Computed values

formula, case, functional, remark, net spin on the atom (in its Voronoi cell) [electrons]
Si, "pair made of the vacancy and an interstitial H atom, charge -1, spin 1, about C3v symmetry, nucleus: Si with 3 Si at 2.34 to 2.37 Å, with the most spin, mean of 3 alike", r2SCAN on HSE06 geometries, the ground state is unsure, 0.351
monoclinic HfO2, "pair made of a substitutional La impurity at the Hf site and the O vacancy, charge +2, spin 1/2, on the O site with 3 Hf at a mean 2.08 Å, about C1 symmetry, nucleus: Hf with 7 O at 2.04 to 2.21 Å, 2.19 Å from the atom with the most spin", PBEsol on HSE06 geometries, -, -0.009